DFT results

| crystal | symmetry | functional | result |
|---|---|---|---|
| Al5Pt3La | #62 | r2SCAN meta-GGA | avg. Bader vol. (La) 21.1 Å³; avg. Bader vol. (Pt) 33.8 Å³; avg. Bader vol. (Al) 7.2 Å³ |
| C30H16CuN6O2 | #2 | r2SCAN+rVV10 | avg. Bader vol. (Cu) 13.6 Å³; avg. Bader vol. (C) 9.6 Å³; avg. Bader vol. (O) 16.2 Å³; avg. Bader vol. (N) 19.4 Å³; avg. Bader vol. (H) 6.1 Å³ |
| C10H6O4N4 | #69 | r2SCAN+rVV10 | avg. Bader vol. (C) 8.1 Å³; avg. Bader vol. (H) 3.2 Å³; avg. Bader vol. (O) 16.6 Å³; avg. Bader vol. (N) 12.1 Å³ |
| PdFr3F5 | #127 | r2SCAN meta-GGA | avg. Bader vol. (Fr) 38.9 Å³; avg. Bader vol. (Pd) 21.5 Å³; avg. Bader vol. (F) 16.3 Å³ |
| V3K2CsF12 | #2 | r2SCAN+U | avg. Bader vol. (Cs) 31.2 Å³; avg. Bader vol. (K) 21.5 Å³; avg. Bader vol. (V) 7.9 Å³; avg. Bader vol. (F) 15.4 Å³ |
| NiB | P212121 | r2SCAN meta-GGA | avg. Bader vol. (Ni) 8.9 Å³; avg. Bader vol. (B) 6.8 Å³ |
| kyawthuite (bismuth antimonate) | #15 | r2SCAN meta-GGA | avg. Bader vol. (Bi) 18.3 Å³; avg. Bader vol. (Sb) 8.9 Å³; avg. Bader vol. (O) 12.9 Å³ |
| Zr6BeK3Cl15 | #15 | r2SCAN+rVV10 | avg. Bader vol. (K) 22.5 Å³; avg. Bader vol. (Be) 13.3 Å³; avg. Bader vol. (Zr) 14.5 Å³; avg. Bader vol. (Cl) 30.5 Å³ |